YSc2Hf3N6 [C2/m], neutral Hf-on-Sc antisite, 36-atom cell, from the pure elements; GGA-PBEsol; formation enthalpy 0.5 eV
PdTeSe [P21/m, No. 11], (010)-oriented surface, 11.7 Å thin film; PET-OMat-S (machine-learned potential); surface formation energy 0.6 J/m²
Zn5Pd4Hf [P4/mmm, No. 123], (110)-oriented surface, 8.7 Å thin film; HSE; N(E) within ~0.2 eV of EF 0.412 states/eV per atom
Ba4SbS2 [Cmcm, No. 63], (110)-oriented surface, 8.9 Å thin film; BEEF-vdW; electron affinity χ 2.4 eV
RhNi4Al5 [P4/mmm], (110) surface, 6.1 Å film; r²SCAN; vacuum work function 4.8 eV
Mn2Ti [Fd-3m, No. 227], neutral He at an interstitial site, cell size N_atoms = 24; PBEsol+DMFT; largest long-lived d-shell local moment in the paramagnetic state 0.986 Bohr magnetons; maximum equal-time d-shell moment 2.260 Bohr magnetons
AlAuTi [P63/mmc, No. 194], (11-20)-oriented surface, 6.6 Å thin film; MGGAC; N(E) within ~0.2 eV of EF 0.993 states/eV per atom
Nb2Zn3Ga [R-3m]; HSE; N(E) within ~0.4 eV of EF 0.330 states/eV per atom
Co2RuTa [I4/mmm, No. 139], neutral vacancy on the Ru sublattice, cell size N_atoms = 32; GGA-PBEsol; N(E) within ~0.4 eV of EF 1.162 states/eV per atom
SnGa3Ni4Sr2 [C222, No. 21], Zn replacing Ni (site 2 of 3), site fraction 1/12; BLYP; N(E) within ~0.4 eV of EF 0.593 states/eV per atom
SrPtSi [P4/nmm]; GGA-PBEsol; N(E) within ~0.4 eV of EF 0.635 states/eV per atom
NbWMoS6 [P3m1], Se substituting for S (site 1 of 6), 1 in 24; r2SCAN+D3(BJ); unit-cell edge length a 3.228 Å; c lattice constant 18.31 Å; mean dopant–neighbour distance over the 3 closest atoms 2.571 Å; relative change in volume per atom 0.644 %
Au12Ge [Im-3, No. 204], (001)-oriented surface, 7.7 Å thin film; HSE; N(E) within ~0.2 eV of EF 0.304 states/eV per atom
Ga2TiF8 [C2/m, No. 12], (010)-oriented surface, 6.9 Å thin film; HSE; surface formation energy 0.2 J/m²
AlRu4Sc2Mg [P4/mmm, No. 123], neutral vacancy on the Ru sublattice, cell size N_atoms = 32; WC; N(E) within ~0.4 eV of EF 0.997 states/eV per atom
cubic K2CsSb, Na replacing Cs, site fraction 1/8; DSH; calculated max. energy gap near EF 1.318 eV; calculated ε(lowest unoccupied) − ε(highest occupied) 1.318 eV; vs experimental value: undoped K2CsSb (Fm-3m): band gap 1.0 eV
AlB2 [P6/mmm, No. 191], (11-20)-oriented surface, 6.0 Å thin film; WC; N(E) within ~0.2 eV of EF 0.242 states/eV per atom
Cs2AgAuCl6 [I4/mmm], F substituting for Cl (next to 1 Ag), 1 in 24; r2SCAN+D3(BJ); energy of substitution -0.8 eV
IrNiRhAl4 [Amm2]; vdW-DF3-opt2; N(E) within ~0.4 eV of EF 0.394 states/eV per atom
PtLi2H6 [Fm-3m, No. 225], Ga replacing Pt, site fraction 1/8; BEEF-vdW (remark: doubtful: it includes the strain energy of another functional's geometry); energy of substitution 4.7 eV
WNbCu6Te8 [P-4m2, No. 115], neutral Nb antisite on the Te site (next to 3 Cu and 1 Nb), 32-atom cell, μi = μi(pure element); GGA-PBEsol; formation enthalpy 4.3 eV
Ga3BP4 [Pmm2, No. 25]; MVS; orientationally averaged effective hole mass (harmonic average) 0.262 m0
Pt3Ba2 [Cmce, No. 64], (110)-oriented surface, 9.7 Å thin film; GGA-PBEsol; calculated energy gap 0.0 eV
alpha-ReCsO4 [I41/amd, No. 141]; r²SCAN; cell volume per atom 21 Å³ per atom